Calculated properties

* m-zirconia, Si–F defect pair (Si_Zr–F_i), charge -1, atom: O with 1 Si at 1.60 Å and 2 Zr at 2.14 to 2.23 Å, 1.6 Å from the defect: r²SCAN ΔSCF (remark: such values missed their lab check) oxygen 1s core-electron binding energy minus its value at the same site in the defect-free lattice 1.36 eV, O 1s binding energy minus its site-averaged value in the defect-free lattice 1.13 eV, O 1s initial-state CLS vs. the equivalent site in defect-free bulk 0.62 eV, final-state term of the O 1s CLS (referenced to the equivalent site in the defect-free bulk) 0.74 eV
* wurtzite Al0.75Sc0.25N with Be on 8.33% of the cation sites and O on 8.33% of the anion sites, stress-free, one quasi-random Al32Sc12Be4N44O4 cell: DFT-LDA (remark: the same calculation in r2SCAN+rVV10 missed its lab check) optical dielectric constant normal to the c-axis 4.99, high-frequency dielectric constant parallel to the c axis 5.28
* pristine NiAl (110) facet, F atom (in F5W; bonded to W; one of 2 alike) of reacted WF6 (split into F5W (on Al and Ni) and F (on Al)), adsorbate coverage of 1.08 per nm²: RPBE ΔSCF on r²SCAN+rVV10 geometries (remark: not checked against measurements; other products may be lower) F 1s binding energy shift relative to F bonded to W in gas-phase WF6 (work function of the adsorbate-free surface added) -4.01 eV
* a-InGaZnO4 with interstitial O, site forming a peroxide in charge state 0, one O bonded to Ga (1.91 Å) and In (2.13 Å), the other to two In (2.19 and 2.33 Å), Fermi level at the CBM, relative to ½O2: HISS (remark: a learned potential made the glass; not checked against measurements, and a related check on crystals missed; one site in one model; includes a lasting rearrangement of the glass) formation energy of the defect in the -2 charge state -2.00 eV
* a-Al2O3 (7.2 OH/nm²), reaction OH* + PhSH → SPh* + H2O (PhSH = benzenethiol), cell footprint 1.11 nm²: HSE06-D3(BJ)//r²SCAN+rVV10 (remark: not checked against measurements; one patch of a glass that a learned potential made; the slab has a lower form) reaction energy to the adsorbed products, relative to the separated reactants -0.59 eV, reaction energy to the fully separated products, referenced to the separated reactants -0.23 eV, net reaction energy with reactants and products at infinite separation and the surface annealed -0.39 eV, by-product desorption energy 0.36 eV
* β-Ga2O3 (C2/m) with Hf on 4.17% of the Ga sites (1.6×10²¹ cm⁻³), periodic array of neutral dopants, site beside 6 O, at the undoped r2SCAN lattice, site symmetry m, no spin-orbit coupling: LAK on r²SCAN geometries (remark: not checked against measurements) number of free electrons donated by each dopant atom 1
* CaNi2Si2 (space group I4/mmm), crystal structure from r2SCAN: LAK mean Fermi velocity vF 5.74 ×10⁵ m/s
* the aqueous cleavage of the B-O bond of [BF(OH)2-OH]⁻ by HF, 3 further explicit waters, etchant at 1 mol/L, dissociative path: ωB97M-V/SMD//B3LYP-D4 (remark: this method missed its lab check) gas-phase electronic contribution to the activation free energy at 25 °C 57.7 kJ/mol, solvation part of ΔG_act (continuum model, T = 25 °C) -35.1 kJ/mol, ZPE correction to the activation free energy at 25 °C -0.4 kJ/mol, thermal enthalpy contribution to ΔG‡ at 25 °C -3.4 kJ/mol, -TΔS term in the Gibbs free energy barrier at 25 °C 13.0 kJ/mol
* P-substituted 2H-WS2 (P63/mmc, 6.25% of the S sublattice, 2.3×10²¹ dopants/cm³), periodically doped bulk layered solid, neutral dopants, cell held at the pristine r2SCAN+rVV10 size and shape, no spin-orbit interaction: TASK on r²SCAN+rVV10 geometries (remark: not checked against measurements) distance of EF below the VB edge (undoped host, equal number of holes, jellium countercharge) 0.757 eV
* the gas-phase ion-pair formation e⁻ + ZrCl3(OCH2CF3) → ZrCl3⁺ + OCH2CF3⁻ + e⁻: r²SCAN-D4//ωB97X-D3(BJ) (remark: not checked against measurements) thermochemical reaction threshold ΔE(0 K) 10.24 eV
* bare Cu(111), reaction EtI → C2H4I* + H* (by C-H scission; EtI = iodoethane), 0.88 nm² cell, gas at 10 Pa: transition-state theory on optB88-vdW//r²SCAN+rVV10 (remark: r2SCAN+rVV10 missed its lab check on sticking probabilities; a lower path may exist; assumes that the H is carried off; with estimated vibrations) lg(r_net / s⁻¹) per site, competing pathways excluded, T = 150 °C -8.9, lg(r_net / s⁻¹) per site, competing pathways excluded, T = 250 °C -6.9, lg(r_net / s⁻¹) per site, competing pathways excluded, T = 350 °C -5.5, lg(r_net / s⁻¹) per site, competing pathways excluded, T = 450 °C -4.4
* amorphous Si3N4 with surface densities of 4.3 NH2 and 4.3 NH per nm², MoCl5 adsorbed on a full inhibitor layer of 2,2,6,6-tetramethyl-3,5-heptanedione (enol) (bound by Hthd + NH2* → C11H19O2* + NH3; 1.7 per nm²), cell footprint 1.16 nm²: transition-state theory on optB88-vdW//r²SCAN+rVV10 (remark: not checked against measurements; its electronic state is in doubt; one patch of a glass that a learned potential made; the slab has a lower form; with estimated vibrations) Arrhenius desorption activation energy of the intact molecule at 400 °C 0.80 eV, log10[k_des,mol (s⁻¹)] at 250 °C 8.7, log10[k_des,mol (s⁻¹)] at 400 °C 10.4, log10[k_des,mol (s⁻¹)] at 550 °C 11.5
* zirconium trialuminide (Al3Zr) (space group I4/mmm), Zr self-interstitial, Al3Zr-type structure: DFT (r2SCAN) (remark: not checked against measurements; its lowest form is Zr on Al's site plus Al interstitial; a lower path may exist) pressure derivative of the migration enthalpy, ∂Hm/∂p, for hops along c 11.4 Å³, ν* (Vineyard), ∥ c 74 THz, magnitude of the imaginary frequency at the saddle point along c 1.5 THz
* the gas-phase dissociative electron attachment e⁻ + PFBr → PBr⁻ + F: ωB97M-V//ωB97X-D3(BJ) (remark: not checked against measurements) thermochemical reaction threshold ΔE(0 K) 3.56 eV
* Ag in place of one Si atom 1.9 Å below the Si-terminated NbSi2(10-12) surface: BEEF-vdW on rescaled rev-vdW-DF2 geometries (remark: the same calculation in rev-vdW-DF2 missed its lab check on pure metals) formation energy of substitutional Ag on the Si site (referenced to the elemental solids) 2.66 eV, segregation energy relative to the equivalent site 4.1 Å below the surface (negative if this site is favored) 0.02 eV
* TiN(100) (clean surface), reaction Ru(EtCp)(dmpd) → Ru(dmpd)* + EtCp* (Ru(EtCp)(dmpd) = (2,4-dimethylpentadienyl)(ethylcyclopentadienyl)ruthenium) at a full inhibitor layer of 3-hexyne (bound by hexyne → C6H9* + ½ H2; 2.8 per nm²), surface cell area 1.78 nm², p = 10 Pa: transition-state theory on optB88-vdW//r²SCAN+rVV10 (remark: not checked against measurements; a surface atom is drawn up, over an unknown barrier; from a constrained structure, not a true saddle; the final products' energy is unknown; with estimated vibrations) lg(r_net / s⁻¹) per site, competing pathways excluded, T = 150 °C -50.4, lg(r_net / s⁻¹) per site, competing pathways excluded, T = 250 °C -41.0, lg(r_net / s⁻¹) per site, competing pathways excluded, T = 350 °C -34.6